Calculated properties

crystal & space group & system & theory & result \\
\hline
NbNi2Ti3 & Fmm2 & - & r2SCAN+rVV10 & density of states within about 0.2 eV of the Fermi energy 1.059 states/eV per atom \\
SiTiV & P4/nmm & uniaxially strained by -2% along [100] & r2SCAN & density of states within about 0.2 eV of the Fermi energy 0.503 states/eV per atom; E_strained − E_unstrained -0.766 meV/atom; axial stress under uniaxial loading (tensile positive) 0.578 GPa \\
Pt2Ta & Immm & [100]–[010] shear strain: +3.6% & HSE06 & density of states within about 0.2 eV of the Fermi energy 0.419 states/eV per atom; average vF 7.407 10⁵ m/s; E_strained − E_unstrained 10.53 meV/atom; shearing stress 5.908 GPa \\
Hg2Pt3 & P-3m1 & - & PBEsol & density of states within about 0.2 eV of the Fermi energy 0.670 states/eV per atom; arithmetic mean of the Voigt and Reuss shear moduli 34.60 GPa; aggregate Young's modulus Y (VRH) 97.89 GPa; elastic stiffness constant C11 229.6 GPa; elastic stiffness constant C12 153.5 GPa; elastic stiffness constant C13 173.0 GPa \\